Calculated properties

Mg2BN2I [C2/c] was studied in WC, where its calculated smallest direct gap equals 3.347 eV.

Within Hartree-Fock, rhombohedral Na3WO3F3 [R3] (remark: without LO-TO splitting) is found to have a highest zone-center phonon frequency of 1045 cm⁻¹.

rhombohedral BaHfSb2 [R-3m] was studied in AM05, where its density of states within about 0.2 eV of the Fermi level equals 0.236 states/eV per atom and its mean Fermi velocity equals 5.703 10⁵ m/s.

Within HSE06, SnSbAsO6 [P312] is found to have an elastic constant C13 of 61.62 GPa, an elastic constant C33 of 126.1 GPa, an elastic constant C44 of 34.22 GPa, a Poisson's ratio (Hill average) of 0.315, a longitudinal speed of sound in a polycrystal of 5.670 km/s and a transverse speed of sound in a polycrystal of 2.949 km/s.

ZrAg2Au [I4/mmm] was studied in r2SCAN (remark: without LO-TO splitting), where its highest zone-center phonon frequency equals 190 cm⁻¹.

Within PBEsol+DMFT, cubic MnFe5 [F-43m] (at 5 GPa) is found to have a largest lasting moment of a d shell in the paramagnet of 3.367 μB and a largest instantaneous moment of a d shell of 3.583 μB.

Within TASK, MgGa2SnN4 [Pmm2] is found to have a calculated band gap of 1.42 eV.

Within HSE06, SrLaAg2Sb2 [P-3m1] is found to have a bulk modulus of 53 GPa.

Within PET-OMat-S (machine-learned potential), rhombohedral ZnZr2N [R3m] is found to have an elastic constant C44 of 45.79 GPa, a Poisson's ratio (Hill average) of 0.275, a longitudinal speed of sound in a polycrystal of 5.298 km/s, a transverse speed of sound in a polycrystal of 2.954 km/s and an elastic Debye temperature of 384.8 K.

Within mBEEF, tetragonal Mo3Au2 [I4/mmm] is found to have a density of states within about 0.2 eV of the Fermi level of 0.648 states/eV per atom.

Within PBEsol, hexagonal Au3Ag2In [P-6m2] is found to have a volume of 17.7 Å³ per atom.

Within PBEsol, rhombohedral InAlO3 [R-3] is found to have an elastic Debye temperature of 589.8 K.

Within PBEsol, rhombohedral In2Ga5As7 [R3m] is found to have an elastic constant C44 of 31.46 GPa, a Poisson's ratio (Hill average) of 0.264, a Vickers hardness (empirical estimate) of 5.381 GPa, a longitudinal speed of sound in a polycrystal of 4.536 km/s, a transverse speed of sound in a polycrystal of 2.569 km/s and an elastic Debye temperature of 294.0 K.

monoclinic Sr6S5Se [C2/m] was studied in HSE06, where its lowest optical phonon at the zone centre (negative if imaginary) equals 95.73 cm⁻¹.

tetragonal Cu2GaZn3 [P-4m2] was studied in WC, where its volume equals 15.3 Å³ per atom.

Within LDA, cubic NbIrAgAl [F-43m] is found to have a lowest optical phonon at the zone centre (negative if imaginary) of 97.00 cm⁻¹.

Within HSE06, cubic perovskite BaMoO3 [Pm-3m] (+2.4% biaxial strain in the (001) plane) is found to have a volume of 13.3 Å³ per atom.

Within r2SCAN+D3(BJ)-ATM, RbK3Po2 [P-4m2] is found to have a highest zone-centre vibration of the computed cell of 126.3 cm⁻¹ and an energy of mixing from K2Po and Rb2Po in the Fm-3m structure of 4.801 meV/atom.

Within MACE-MPA-0 (machine-learned potential), orthorhombic ordered NiGe0.5Si0.5 [Pmc2_1] is found to have a lowest optical phonon at the zone centre (negative if imaginary) of 121.3 cm⁻¹.

Within r2SCAN, cubic Mg2Ag6B [Fm-3m] is found to have a volume of 16.8 Å³ per atom.

LaAuGa6 [P4/mmm] (-1% biaxial strain in the (100) plane) was studied in LDA, where its density of states within about 0.2 eV of the Fermi level equals 0.270 states/eV per atom.

Within PBEsol, rhombohedral BeHg2Zn2S5 [R3m] is found to have an elastic Debye temperature of 259.7 K.

Within PBEsol, triclinic Au2SbAsS4 [P1] (-1% biaxial strain in the (010) plane) is found to have a calculated smallest direct gap of 1.198 eV.

Within r2SCAN, Cd3Nd [Fm-3m] (remark: not the ground state) is found to have a net magnetic moment of 0.93 μB per atom.